DFT results

* (0001) face of beta-Si3N4 bearing 6.0 NH2 and 6.0 NH species per square nanometre, surface N atom (bonded to 2 H and Si, and to Ti of the adsorbate; donating 2 H bonds to N; level with the adsorbate-free surface's top heavy atom) beside intact adsorbed TiBr4, coverage 0.67 × 10¹⁴ cm⁻²: r2SCAN ΔSCF on r2SCAN+rVV10 geometries (remark: its lab check passed, but had no case like this) core-level N 1s binding energy (from the vacuum level of the adsorbate-free surface, calibrated to one measured line) 402.68 eV, core-level N 1s binding-energy shift (relative to the substrate's own line) 2.26 eV, initial-state part of the N 1s shift (relative to the substrate's own line) 2.02 eV, final-state (screening) part of the N 1s shift (relative to the substrate's own line) 0.24 eV
* clean Ru(0001) surface, N atom (in C2H6N; bonded to 2 C, and to 2 Ru of the surface) of reacted Ta(NMe2)5 (split into C8H24N4Ta (on Ru) and C2H6N (on Ru)), coverage 0.99 × 10¹⁴ cm⁻²: r2SCAN ΔSCF on r2SCAN+rVV10 geometries (remark: its lab check passed, but had no case like this; other products may be lower) core-level N 1s binding energy (from the Fermi level, calibrated to one measured line) 398.52 eV
* α-cristobalite SiO2(101) surface with 2.4 OSi(CH3)3 and 2.4 OH groups per nm², N atom (in a molecule with no bond to the surface; bonded to 2 H and C; accepting an H bond from O, donating 2 H bonds to O) of intact adsorbed aniline, coverage 0.61 × 10¹⁴ cm⁻²: PBEsol ΔSCF on r2SCAN+rVV10 geometries (remark: its lab check passed, but had no case like this; one of several forms of this termination) core-level N 1s binding energy (from the vacuum level of the adsorbate-free surface, calibrated to one measured line) 403.92 eV